Q: What does WC give for the point defect Ga_Zn in CdZnSSe (P3m1) (1 of 9 replaced) (remark: doubtful)?
A: The net magnetic moment of the simulation cell (spin only) is 0.500 μ_B and the largest local magnetic moment (spin contribution) is 0.145 μ_B.

Q: What does r2SCAN give for the point defect Se_S (next to 3 Cd and 1 Mn) in Cd2MnS3 (P3m1) (1 of 12 replaced) (remark: not the ground state)?
A: The net magnetic moment of the simulation cell (spin only) is 20 μ_B and the largest local magnetic moment (spin contribution) is 4.317 μ_B.

Q: What does PBE give for the point defect O_N (next to 3 Si and 1 Zn) in zinc silicon nitride (P3m1) (1 of 18 replaced) (remark: doubtful)?
A: The net magnetic moment of the simulation cell (spin only) is 0.333 μ_B and the largest local magnetic moment (spin contribution) is 0.014 μ_B.

Task: estimate the r2SCAN result for the point defect Sc_Sr in SrAu2O4 (I41/a) (1 of 4 replaced) (remark: doubtful: the moment doesn't fit the electron count, so bands are partly filled on this k-mesh).
Answer: net magnetic moment of the simulation cell (spin only) 0.776 μ_B and largest local magnetic moment (spin contribution) 0.086 μ_B

Q: What does LDA+U give for a neutral Ti vacancy in TiSiO4 (F-43m) (24-atom cell)?
A: The net magnetic moment of the simulation cell (spin only) is 4 μ_B and the largest local magnetic moment (spin contribution) is 0.646 μ_B.

Q: What does mBJ give for V substituting for Si (site 1 of 2) in GeSi2N4 (Cc) (1 in 8)?
A: The net magnetic moment of the simulation cell (spin only) is 1 μ_B and the largest local magnetic moment (spin contribution) is 0.878 μ_B.

Q: What does r2SCAN+rVV10 give for the point defect V_Y[0] in fergusonite yttrium niobate (24 atoms per supercell)?
A: The net magnetic moment of the simulation cell (spin only) is 3 μ_B and the largest local magnetic moment (spin contribution) is 0.552 μ_B.

Q: What does PBE give for the point defect Cd_Ga (site 1 of 2) in InGa2AlO6 (Cm) (1 of 6 replaced)?
A: The net magnetic moment of the simulation cell (spin only) is 1 μ_B and the largest local magnetic moment (spin contribution) is 0.159 μ_B.

Task: estimate the PBE result for the point defect V_Al[0] (site 4 of 4) in Al4BAs5 (Cm) (30 atoms per supercell) (remark: doubtful).
Answer: net magnetic moment of the simulation cell (spin only) 0.180 μ_B and largest local magnetic moment (spin contribution) 0.022 μ_B

Task: estimate the PBE result for Al substituting for Si in MgSiO3 (C2/m) (25% Al).
Answer: net magnetic moment of the simulation cell (spin only) 1 μ_B and largest local magnetic moment (spin contribution) 0.499 μ_B

Task: estimate the HSE03 result for a neutral As vacancy (site 2 of 5) in In2Al4NAs5 (P3m1) (36-atom cell) (remark: doubtful).
Answer: net magnetic moment of the simulation cell (spin only) 0.500 μ_B and largest local magnetic moment (spin contribution) 0.039 μ_B

Q: What does PBEsol+D3(BJ) give for the point defect V_Ga[0] (site 3 of 3) in Ga3AlS6 (Cm) (30 atoms per supercell)?
A: The net magnetic moment of the simulation cell (spin only) is 0.990 μ_B and the largest local magnetic moment (spin contribution) is 0.330 μ_B.

Task: estimate the HSE06 result for Si substituting for Ga in InGaS2 (P63mc) (under +1.5% of biaxial strain in the (0001) plane, 12.5% Si) (remark: doubtful).
Answer: net magnetic moment of the simulation cell (spin only) 0.500 μ_B and largest local magnetic moment (spin contribution) 0.037 μ_B

Q: What does r2SCAN+D3(BJ) give for the point defect I_Se (site 3 of 3) in W2SSe3 (P-6m2) (1 of 18 replaced) (remark: doubtful: the moment doesn't fit the electron count, so bands are partly filled on this k-mesh)?
A: The net magnetic moment of the simulation cell (spin only) is 0.625 μ_B and the largest local magnetic moment (spin contribution) is 0.099 μ_B.

Task: estimate the r2SCAN+D3(BJ)-ATM result for the point defect Sb_Te (site 3 of 3) in La4S3Te3 (Cm) (1 of 9 replaced).
Answer: net magnetic moment of the simulation cell (spin only) 1 μ_B and largest local magnetic moment (spin contribution) 0.400 μ_B

Q: What does PBEsol give for the point defect Sb_Pb in cotunnite (lead(II) chloride) (Pnma) (12.5% Sb substitution)?
A: The net magnetic moment of the simulation cell (spin only) is 1 μ_B and the largest local magnetic moment (spin contribution) is 0.312 μ_B.